DFT results

HISS gives Fe₆InGaB (space group P6̄, No. 174) a net magnetic moment of 1.8 μB per atom.
SCAN+rVV10 gives Li₂CaAg₂As₂ (space group R3̄m, No. 166) a density of states within about 0.2 eV of the Fermi level of 0.096 states/eV per atom.
r2SCAN+rVV10 predicts that Pb₄Sn₄Te₅Se₃ (space group Cm, No. 8) has a formation energy of -0.4 eV per atom.
PBEsol predicts that substitutional hafnium on the tantalum site (site 2 of 2) in calciotantite (CaTa₄O₁₁) (sublattice concentration 1/8) (remark: doubtful: the moment doesn't fit the electron count, so bands are partly filled on this k-mesh) has a net spin moment of the cell of 0.777 μB and a largest spin moment on one atom of 0.085 μB.
LDA predicts that the (110) surface of Ca5Mg4Al (space group P4/mmm) (8.2 Å film) has a work function of 3.2 eV.
r2SCAN-L predicts that the neutral hydrogen interstitial in Pa₃P₄ (space group I4̄3d, No. 220) (Pa-rich environment, 28 atoms per supercell) (remark: doubtful: it includes the strain energy of another functional's geometry) has a formation energy of 0.5 eV.
r2SCAN+D3(BJ)-ATM predicts that Cs₂RbNbOF₅ (space group I4mm, No. 107) (remark: doubtful: the average over energy may be far from the value at the Fermi level itself, and can even change the other way) has a density of states within about 0.2 eV of the Fermi level of 0.551 states/eV per atom.
WC gives substitutional iodine on the sulfur site (next to 4 Hg) in Hg₃ZnS₂Se₂ (space group Pmm2, No. 25) (sublattice concentration 1/8) a theoretical gap between filled and empty levels of 0.000 eV.
vdW-DF3-opt2 predicts that a neutral germanium antisite on the scandium site in Sc₂HfPd₃Ge₃ (space group Amm2, No. 38) (simulation box of 36 atoms) has a density of states within about 0.4 eV of the Fermi level of 0.509 states/eV per atom.
HSE06 gives Nb₃V₈Ru (space group R3m, No. 160) a formation energy of -0.1 eV per atom.
r2SCAN+D3(BJ) predicts that a nanosheet of VPtSe₄ (space group C2/m, No. 12) (2-layer slab) has a theoretical band gap of 0.4 eV.
LDA predicts that Ge substituting for Mn in MnAl6 (space group Cmcm) (1 in 6) (remark: doubtful: it includes the strain energy of another functional's geometry) has a substitution energy of 2.8 eV.
r2SCAN+rVV10+SOC gives a neutral Ag-on-La antisite in La2Ag3InAl4 (space group P-4m2) (30-atom cell) a density of states within about 0.4 eV of the Fermi level of 0.403 states/eV per atom.
r2SCAN+D3(BJ)-ATM predicts that La₂ScInO₆ (space group P2₁/c, No. 14) has a theoretical smallest direct gap of 4.375 eV.
WC gives Sc6AlGaO2 (space group Fmmm) (remark: doubtful: it includes the strain energy of another functional's geometry) a formation energy of -1.5 eV per atom.
LDA gives a sheet of Mg2VI6 (space group C2/m) (1 layer) a mean electron effective mass of 1.46 electron masses.
HISS gives substitutional germanium on the palladium site in TiPd₂ (space group I4/mmm, No. 139) (sublattice concentration 1/18) a density of states within about 0.4 eV of the Fermi level of 0.316 states/eV per atom.
r2SCAN+rVV10 gives Si substituting for Ir in NbIr3 (space group Pm-3m) (1 in 24) a density of states within about 0.4 eV of the Fermi level of 0.357 states/eV per atom.
r2SCANh gives B₅P₂As₂Sb (space group R3m, No. 160) a theoretical widest gap near the Fermi level of 0.936 eV and a theoretical gap between filled and empty levels of 0.936 eV.
HSE06 predicts that a (010)-oriented surface of CdSnHg₂Se₄ (space group Pmn2₁, No. 31) (15.0 Å slab) has a theoretical band gap of 1.5 eV.
BLYP gives a neutral S interstitial in Sn4Ge2S3Te3 (space group Pm) (24-atom cell, from the pure elements) (remark: doubtful: it includes the strain energy of another functional's geometry) a formation energy of 1.6 eV.
r2SCAN predicts that substitutional lead on the molybdenum site (next to 8 Ge and 2 Si) in MoGeSi (space group P4/mmm, No. 123) (sublattice concentration 1/8) has a density of states within about 0.4 eV of the Fermi level of 0.333 states/eV per atom.
r2SCAN+D3(BJ) gives a nanosheet of Hf₃SnS₈ (space group P2/m, No. 10) (2-layer slab) an electron affinity of 5.6 eV.
MACE-MPA-0 (machine-learned potential) predicts that a (112̄0)-oriented surface of Mn₂FeCo (space group R3m, No. 160) (3.6 Å slab) has a surface energy of 2.5 J/m².
MS-PBEl predicts that a (110)-oriented surface of Sc₃Te₂S₂ (space group C2/m, No. 12) (10.7 Å slab) has a work function of 4.1 eV.
PBEsol gives Ga substituting for As in Y6MnAs2 (space group P31m) (1 in 6) a substitution energy of 1.6 eV.
PBEsol predicts that LaAgAl₄Ge₂ (space group R3̄m, No. 166) has a volume of 21 Å³ per atom.
OFR2 predicts that a neutral selenium antisite on the tin site (site 1 of 4) in ZrSn₄S₇Se₃ (space group P3m1, No. 156) (45-atom cell, chemical potentials of the pure elements) (remark: doubtful: it includes the strain energy of another functional's geometry) has a formation energy of 2.3 eV.
HSE06 gives Sc₃RuRh₂Ga₃ (space group P6̄2m, No. 189) a density of states within about 0.2 eV of the Fermi level of 0.569 states/eV per atom.
PBEsol gives a (110)-oriented surface of RhCo₂Ni (space group P4mm, No. 99) (7.2 Å slab) a theoretical band gap of 0.0 eV.
r2SCAN predicts that a (112̄0)-oriented surface of Hf₃ZrC₂Sn₂ (space group P3m1, No. 156) (5.0 Å slab) has a surface energy of 2.1 J/m².
LDA predicts that a neutral tellurium monovacancy in Cs₂TeCl₄I₂ (space group I4/mmm, No. 139) (simulation box of 36 atoms) (remark: doubtful) has a theoretical widest gap near the Fermi level of 1.050 eV.